| Compound | Symmetry | System | Method | Result | experiment |
|---|---|---|---|---|---|
| CuPN₂ | R3̄m, No. 166 | temperature: 300 | DFT (r2SCAN) | lattice thermal conductivity along the c axis at room temperature (BTE, r2SCAN) 127.06 W/(m K) | - |
| RbNbO₃ | P4mm, No. 99 | temperature: 300 | DFT (r2SCAN) | lattice thermal conductivity along the c axis at room temperature (BTE, r2SCAN) 2.72 W/(m K) | - |
| MgAs₂O₆ | P3̄1m, No. 162 | temperature: 300 | DFT (r2SCAN) | lattice thermal conductivity along the c axis at room temperature (BTE, r2SCAN) 9.37 W/(m K) | - |
| MgZn3Sb4 | P21 | temperature: 300 | DFT (r2SCAN) | lattice thermal conductivity along the c axis at room temperature (BTE, r2SCAN) 1.84 W/(m K) | - |
| Hf4Zr6Rh9AuSn2Bi8 | P-4 | temperature: 300 | DFT (r2SCAN) | lattice thermal conductivity along the c axis at room temperature (BTE, r2SCAN) 6.48 W/(m K) | - |
| 2H-AlN | - | temperature: 300 | DFT (r2SCAN) | lattice thermal conductivity along the c axis at room temperature (BTE, r2SCAN) 311.45 W/(m K) | thermal conductivity = 285 W/(m K) (hexagonal) |
| GaSi₂Se | P3̄m1, No. 164 | temperature: 300 | r2SCAN+rVV10 | lattice thermal conductivity along the c axis at room temperature (BTE, r2SCAN) 1.22 W/(m K) | - |
| ScBr2Cl | C2/m | temperature: 300 | r2SCAN+rVV10 | lattice thermal conductivity along the c axis at room temperature (BTE, r2SCAN) 3.13 W/(m K) | - |
| Ba2CeThAs4 | Imma | temperature: 300 | r2SCAN+rVV10 | lattice thermal conductivity along the c axis at room temperature (BTE, r2SCAN) 5.25 W/(m K) | - |
| Si₄BC₄P | R3m, No. 160 | temperature: 300 | DFT (r2SCAN) | lattice thermal conductivity along the c axis at room temperature (BTE, r2SCAN) 302.25 W/(m K); r2SCAN gain in phonon thermal conductivity at room temperature with all elements monoisotopic 12.1 % | - |
| KAgZnTe₂ | Pnma, No. 62 | temperature: 300 | r2SCAN+rVV10 | lattice thermal conductivity along the c axis at room temperature (BTE, r2SCAN) 0.59 W/(m K) | - |
| Lu₂Ti₂O₇ | C2/m, No. 12 | temperature: 300 | DFT (r2SCAN) | lattice thermal conductivity along the c axis at room temperature (BTE, r2SCAN) 5.79 W/(m K) | - |